First-principles data

rev-vdW-DF2 predicts that the reaction Ir(MeCp)(cod)* + O* → Ir(cod)* + cyclo[C(CH3)(O)CHCHCHCH]* on Ir(111) precovered with 5.0 O per nm² (1.61 nm² cell, cod: 1,5-cyclooctadiene) (remark: this method missed its lab check on clean surfaces' barriers; the barrier may be too high, as the path starts above the reactants' lowest state; the path may rise further; only an estimate, as no saddle converged) has an activation barrier from reactants adsorbed at infinite separation of 2.36 eV.
r2SCAN+rVV10//rev-vdW-DF2 gives the elementary step CHC(CF₃)O* + O* → CC(CF₃)O* + OH* on Rh(100) (remark: the same calculation in rev-vdW-DF2 missed its lab check) an activation barrier from reactants adsorbed at infinite separation of 0.94 eV.
optB88-vdW//rev-vdW-DF2 predicts that the reaction Ti(CH3)Cl3* + SiI3* → Ti(CH3)Cl2* + SiClI3* on Si/Ti-terminated Ti5Si3(0001) (remark: the same calculation in rev-vdW-DF2 missed its lab check; the program warned about an electronic state; only an estimate, as no saddle converged) has an activation barrier from reactants adsorbed at infinite separation of 1.63 eV.
r2SCAN+rVV10//rev-vdW-DF2 predicts that the surface reaction Si₃H₈* + F* ⟶ SiH₃SiH₂SiH₂* + HF* over Si-terminated Mo₃Si(110) with 14.8 nm⁻² of preadsorbed F (A = 1.35 nm²) (remark: the same calculation in rev-vdW-DF2 missed its lab check on clean surfaces' barriers; the surface itself rearranges; the layer rearranges into a lower form than its reference; it may split as it lands; the layer has a lower arrangement that the search missed; the barrier may be too high, as the path starts above the reactants' lowest state; the layer rearranges into a higher form than its reference, and a lower one may exist; may include a further rebuilding of the surface) has an activation barrier from reactants adsorbed at infinite separation of 2.29 eV.
rev-vdW-DF2 predicts that the reaction Hf(MeCp)N* + H* → HfN* + MeCpH* on Hf/N-terminated HfN(100) (MeCpH: 1-methylcyclopentadiene) (remark: this method missed its lab check; close to its periodic image, so may depend on the cell's size; the path's real top is probably higher; only an estimate, as no saddle converged) has an activation barrier from reactants adsorbed at infinite separation of 1.76 eV.
r2SCAN+rVV10//rev-vdW-DF2 gives the reaction Ru(chd)(CO)3* + O* → Ru(CO)3* + cyclo[CH(O)CH2CH2CHCHCH]* on Ru(10-15) precovered with 5.9 O per nm² (1.69 nm² cell, chd: 1,3-cyclohexadiene) (remark: the same calculation in rev-vdW-DF2 missed its lab check on clean surfaces' barriers; a ligand is bound by another atom than usual; the layer rearranges into a higher form than its reference, and a lower one may exist; an adsorbed state may be short-lived; the barrier may be far too high, as the path may not begin at the reactant's lowest pose; the search may have missed a lower arrangement of the layer; only an estimate, as no saddle converged) an activation barrier from reactants adsorbed at infinite separation of 1.92 eV.
optB88-vdW//rev-vdW-DF2 predicts that the reaction MoBr4* + H* → MoBr3* + HBr* on Si-terminated Mo5Si3(110) (remark: the same calculation in rev-vdW-DF2 missed its lab check; the path's real top is probably higher; only an estimate, as no saddle converged) has an activation barrier from reactants adsorbed at infinite separation of 2.59 eV.
rev-vdW-DF2 gives the elementary step ZrCl₄(ads) + SiCl₃(ads) → ZrCl₃(ads) + SiCl₄(ads) on Si-terminated ZrSi₂(021) (c < a < b axis setting) (remark: this method missed its lab check; close to its periodic image, so may depend on the cell's size; a lower path, on which other bonds change too, may exist; further bonds break past the saddle) an activation barrier from reactants adsorbed at infinite separation of 1.58 eV.